{"formula": "Se vacancy with added F near the interface of amorphous Al₂O₃ on monolayer WSe₂", "case": "at a depth of 1.6 Å in single-layer WSe₂ from interface 1", "xc": "HSE06+D3(BJ)", "remark": "one site in one model; shallow levels aren't counted; includes a wider rearrangement of the stack", "stable charge with the Fermi level at the VBM of monolayer WSe2 [e]": 1, "stable charge with the Fermi level at the CBM of monolayer WSe2 [e]": -2}
{"formula": "W on Hf's site near the interface of amorphous HfO2 on monolayer WSe2", "case": "2.7 Å into the amorphous HfO2 from interface 1, at a site bonded to 7 O", "xc": "HISS", "remark": "one site in one model; shallow levels aren't counted", "stable charge with the Fermi level at the VBM of monolayer WSe2 [e]": 2, "stable charge with the Fermi level at the CBM of monolayer WSe2 [e]": 0.00}